initially bare GaAs(110) surface at HBr coverage of 2.2 nm⁻², reaction HBr(g) → HBr(surface, split or whole), lateral cell area of 1.35 nm²
functional: RPBE//r2SCAN+rVV10
remark: r2SCAN+rVV10 missed its lab check on metals
mean differential reaction energy over the range from zero to this coverage: -0.89 eV
average reaction energy from 0.7 per nm² to this coverage: -0.92 eV

ZrN (100) surface, bare before adsorption, with 1.2 × 10¹⁴ F atoms/cm² adsorbed, reaction 1/2 F2(g) → F(surface), lateral cell area of 0.84 nm²
functional: rev-vdW-DF2//r2SCAN+rVV10
remark: not checked against measurements
mean differential reaction energy over the range from zero to this coverage: -4.92 eV

Cl interstitial in an amorphous In-Ga mixed oxide (In:Ga = 3:1 by moles of metal), at a site where it rests at charge -1 as a chloride ion, with Cl bonded to In at 2.63 Å, In at 2.63 Å, In at 2.75 Å, In at 2.85 Å, Fermi level at the conduction band minimum, against ½Cl2
functional: DD-PBE0
remark: a learned potential made the glass; not checked against measurements; one site in one model; includes a lasting rearrangement of the glass
E_form, charge state -1: -0.27 eV

RuTi (Pm3̄m), germanium diffusion by exchange with a vacancy, Ti sublattice, paired with V_Ti, rich limits at the elemental references or the onset of spontaneous vacancy formation, other compounds not considered
functional: r2SCAN meta-GGA
remark: this method missed its lab check; an upper bound; diffusion in real samples may be far faster
Q with thermal equilibrium vacancies (Ru-rich limit): 4.84 eV
Q with thermal equilibrium vacancies (Ti-rich limit): 6.54 eV

(101) face of alpha-cristobalite SiO₂ carrying 4.9 hydroxyls per square nanometre as single silanols, I atom (bonded to In; accepting an H bond from O; one of 3 alike) of intact adsorbed InI3, coverage 0.61 × 10¹⁴ cm⁻²
functional: HSE06 ΔSCF on r2SCAN+rVV10 geometries
remark: its lab check passed, but had no case like this
I 3d5/2 BE (vs. E_vac of the adsorbate-free surface, one-point calibration to experiment): 625.53 eV

Ta diffusion along the bcc Mo Σ3[11̄0](111) STGB
functional: RPBE
remark: the same calculation in r2SCAN missed its lab check
Ta_Mo–V_Mo pair migration barrier along [11̄0]: 1.31 eV
Ta_Mo–V_Mo pair migration barrier along [112̄]: 1.31 eV
migration energy of the Ta interstitial or interstitialcy along [11̄0]: 2.03 eV
migration energy of the Ta interstitial or interstitialcy along [112̄]: 2.03 eV

SiO₂ on biaxially strained Si₀.₇₅Ge₀.₂₅(001) (in-plane lattice constant of Si), Si dangling bond (backed by two Si and one Ge, a centre of the Pb family) with added O near the interface, d_int = 0.9 Å (in Si₀.₇₅Ge₀.₂₅, from interface #1)
functional: r2SCAN meta-GGA
remark: one site in one model; shallow levels aren't counted; a lower structure may be missing; the passivant also bonds to other atoms; includes a wider rearrangement of the stack; its rebonding leaves an atom further out short of a bond
stable charge from the valence band maximum to the conduction band minimum of Si₀.₇₅Ge₀.₂₅: 0.00 e

gaseous triplet Cu(C2H5)I2
functional: ωB97X-D3(BJ)
remark: a species has a lower, rearranged form; a species is a high-lying triplet, not what would really form
permanent dipole moment: 4.60 D

SiO₂/GaN(11̄00) interface, Ga atom (bonded to 3 N at 1.98 to 2.03 Å and 1 Ga at 2.62 Å; 1.8 Å from the defect's centre; 3.8 Å into the GaN from the interface) at an N vacancy (charge -1; 4.4 Å into the GaN from the interface) in a stack
functional: HSE06 ΔSCF
remark: atoms' shifts narrowly missed their lab check; one small model of the interface
shift in the gallium 2p core-electron binding energy from its mean inside the pristine GaN: -0.98 eV

GaMe3 adsorbed on hydroxylated α-Al2O3(0001), with 5.1 terminal OH and 5.1 bridging OH per nm², intact molecule, surface coverage 0.73 nm^-2
functional: r2SCAN+rVV10
total Bader charge summed over the adsorbate atoms, net of nuclear charge: -0.03 e
adsorption-induced vacuum level shift: 0.15 eV

bare Rh(111), band of the C-H stretch of CH3 bonded to two Rh (the lower in wavenumber of 2 such; one mode per cell) at the reacting site after the step AlMe3 → AlMe2* + Me*, 1.0 nm² cell
functional: r2SCAN+rVV10
remark: the product may have lower forms
mean bond length ⟨r⟩ of the stretching bonds: 1.166 angstrom
bond-projected interatomic force constant in Cartesian coordinates: 15.6 eV/Å²

rhombohedral LaAlO3 (R-3c), interstitial Co
functional: DD-RSH-CAM
remark: this charge state isn't settled
Co–O nearest-neighbour bond length for charge +5: 1.77 angstrom
Co–O nearest-neighbour bond length for charge +3: 1.78 angstrom
Co–O nearest-neighbour bond length for charge +2: 1.81 angstrom
Co–O nearest-neighbour bond length for charge +1: 1.91 angstrom
Co–O nearest-neighbour bond length for charge 0: 2.03 angstrom
Co–O nearest-neighbour bond length for charge -1: 2.04 angstrom

bimolecular gas-phase insertion step SiF₂ + SiH₂I₂ → SiHF₂SiHI₂
functional: transition-state theory with Eckart tunneling on ωB97M-V//ωB97X-D3(BJ)
remark: this method missed its lab check on rates; may be far slower at low pressure
log10 of the per-collision reaction probability at 100 °C in the high-pressure limit: -21.6
log10 of the per-collision reaction probability at 200 °C in the high-pressure limit: -18.1
log10 of the per-collision reaction probability at 300 °C in the high-pressure limit: -15.8
log10 of the per-collision reaction probability at 400 °C in the high-pressure limit: -14.2

the reaction Ru(acac)2(CO)2* → Ru(acac)2(CO)* + CO* on Ru(0001) precovered with 5.0 O per nm², 1.59 nm² cell, acac: acetylacetonate
functional: r2SCAN+rVV10//rev-vdW-DF2
remark: the same calculation in rev-vdW-DF2 missed its lab check on clean surfaces' barriers; any barrier to entering the layer is left out
transition-state energy relative to the gas-phase reactant: -2.92 eV

bixbyite In2O3 (Ia-3), Ga on In's site next to N on O's site, charge +1, on the In site with 6 O at 2.13 to 2.23 Å, atom: Ga with 1 N at 1.92 Å and 5 O at 1.96 to 2.36 Å, part of the defect
functional: HSE06 ΔSCF on r2SCAN geometries
remark: such values missed their lab check, which had only other elements
Ga 2p core-level shift with respect to Ga_In in the 0 charge state: 0.30 eV

gas-phase ion-pair formation e⁻ + Ru(NH2)(hfac)(CO)2 → Ru(NH2)(CO)2⁺ + hfac⁻ + e⁻, hfac: hexafluoroacetylacetonato
functional: PBE0-D3(BJ)//ωB97X-D3(BJ)
remark: not checked against measurements; a ground state's spin is unsure
thermochemical threshold at 0 K: 7.55 eV

monoclinic Hf₀.₂₅Zr₀.₇₅O₂ (P21/c) alloyed with Ti at 3.12% of the metal sites, fully relaxed Zr₂₄Hf₇TiO₆₄ supercell, one special quasi-random structure
functional: HSE06 hybrid DFT
remark: not checked against measurements
⟨ε∞⟩: 4.50

baddeleyite-type hafnium oxide, indium–lanthanum complex (In_Hf–La_Hf), charge -1, spin 1/2, about C1 symmetry, nucleus: O with 3 Hf at 2.05 to 2.13 Å, 2.74 Å from the atom with the most spin
functional: HSE06 hybrid DFT
remark: this charge is never the stable one
atomic p spin population ρp (PAW sphere): 0.016 electrons

antipolar Pbca phase of ZrO₂ with 6.25% cation-site Sc and 3.12% anion-site H substitution, fully relaxed Zr₃₀Sc₂O₆₂H₂ supercell, one special quasi-random structure
functional: HSE06 on r2SCAN+rVV10 geometries
remark: not checked against measurements
HOMO energy relative to the polar Pca2_1 phase, anion-aligned: -0.08 eV
ΔEC relative to the polar Pca21 phase (aligned at the anions): -0.17 eV

Ga₇AlAs₈ (F4̄3m), gallium-site indium (In_Ga), ordered alloy, 24g, As×4 at 2.46 Å on average
functional: HSE06 hybrid DFT
In–As nearest-neighbour bond length for charge 0: 2.58 angstrom
magnitude of the In displacement from its lattice site for defect charge 0: 0.02 angstrom

reaction Hf(NH2)CpCl3* → HfCpCl3* + NH2* on Hf/N-terminated HfN(100)
functional: rev-vdW-DF2
remark: this method puts whole depositions too far uphill
ΔEr (each adsorbed species calculated separately): 0.11 eV

barrier-top configuration for H diffusion into ferromagnetic Ni(111), most weakly held atom of an adsorbed H layer, 14.7 atoms per nm² (7 per cell), remainder left on the surface, between the shallow (≤ 2.15 Å) and deeper (2.15–4.3 Å) minima, both lowest-energy sites
functional: rev-vdW-DF2
lower frequency of the two H modes orthogonal to the reaction coordinate in a rigid host: 1659 cm^-1
higher of the two H vibrational frequencies perpendicular to the path (host atoms fixed): 1667 cm^-1

NF₃/hydroxylated β-Ga₂O₃(010) with terminal and bridging OH coverages of 5.8 and 5.8 nm⁻² respectively, coverage 0.73 per nm², reacted: split into NOF (with O from the surface, unbound) and 2 × F (on Ga), 2 F-N bonds opened
functional: r2SCAN+rVV10
remark: not checked against measurements; other products may be lower
reactive adsorption energy relative to the gas-phase molecule (negative = exothermic): -4.50 eV

interstitial hydrogen near the Si₂N₂O/Si(001) heterointerface, depth 0.1 Å in amorphous Si₂N₂O measured from interface 2, 1 N bonds in the +1 charge state, 1 Si bonds in the -1 charge state, EF at VBM(Si), chemical potential from isolated H₂
functional: HSE06 hybrid DFT
remark: one site in one model; not checked against measurements
E_form(q = 0): 1.15 eV

SiH3SiHSiH3 adsorbed on Co/Si-terminated CoSi(100) precovered with 1.9 (Cp) per nm², 1.56 nm² cell
functional: rev-vdW-DF2
q_Bader(ads): -0.05 e
adsorbate-induced work function change: 0.15 eV
maximum harmonic vibrational wavenumber of the adsorbate: 2108 cm^-1

pristine iridium (111) substrate, C atom (in C2H6Al; bonded to 3 H and Al) of the adsorbed product of the step AlHMe2 → AlMe2* + H*, coverage 0.98 × 10¹⁴ cm⁻²
functional: RPBE ΔSCF on r2SCAN+rVV10 geometries
remark: not checked against measurements; the product may have lower forms
core-level C 1s binding-energy shift (relative to C bonded to 3 H and Al in gaseous AlHMe2, after adding the adsorbate-free surface's work function): -0.93 eV

polar Pca2_1 HfO₂(001) slab between the (110) faces of two tungsten electrodes shorted together, 8 cation planes thick, bcc W strained to fit the film, abrupt single-domain model, polarization counted from cubic fluorite, with 1 O removed for each outermost cation at its top interface, polarized away from the top interface
functional: TASK on r2SCAN+rVV10 geometries
remark: not checked against measurements
ΔΦBn (top interface, vs. stoichiometric interface): -0.18 eV

a regular As-As bond near the interface of Al2O3 on As-terminated GaAs(001), 1.5 Å into the GaAs from interface 2, the lower As-terminated (001) face of GaAs against Al2O3, total charge 0, reaction: As-As + H2O → As-OH + H-As
functional: RPBE
remark: one path at one site in one model; may include a change elsewhere in the stack; not checked against measurements
initial-state energy relative to the isolated neutral site and gas-phase H₂O: -0.34 eV
EFS − E(site⁰) − E(H₂O, gas): 0.79 eV

SnS-type monolayer PbGeTe₂ with Ge and Te in the upper half and Pb and Te in the lower half, in a form that is relaxed from a start with the two planes slid opposite ways, and the metals close together between the chalcogens, on the polar form's lattice
functional: DFT-LDA
remark: not checked against measurements
energy relative to the polar phase: 224.11 meV per 4-atom cell

the aqueous cleavage of the Si-Si bond of Si(SiH3)(OH)2-SiH3 (a cluster model of silicon) by OH⁻, 4 further explicit waters, etchant at 1 mol/L, associative path
functional: PBE0-D3(BJ)/SMD//B3LYP-D4
remark: this method missed its lab check; the change with temperature is unreliable
log10 of the Eyring rate constant per bond (s⁻¹) at 80 °C and 1 M etchant: 3.4

Cl-substituted GaN (P63mc, N-site dopant fraction 1.39%, dopant density 6.1×10²⁰ cm⁻³), without spin-orbit coupling, periodic arrangement of neutral dopant atoms, undoped bulk r2SCAN cell dimensions
functional: LAK on r2SCAN geometries
remark: not checked against measurements
Fermi energy above the conduction band edge for jellium doping of the pure host to the same electron density: 1.304 eV

InAl₃P₄ (P4̄3m), indium-site silicon (Si_In), atomically ordered alloy
functional: DD-RSH-CAM
remark: this charge state isn't settled
Si–P nearest-neighbour bond length for charge +1: 2.29 angstrom
magnitude of the Si displacement from its lattice site for defect charge +1: 0.01 angstrom
Si–P nearest-neighbour bond length for charge 0: 2.29 angstrom
magnitude of the Si displacement from its lattice site for defect charge 0: 0.04 angstrom